First-principles data

1. HfTi2C2N [P3m1]: MACE-MPA-0 (machine-learned potential) bulk modulus K 262 GPa
2. Ca2PdO4 [Cmmm]: DFT (r2SCAN) electron effective mass 1.38 m_0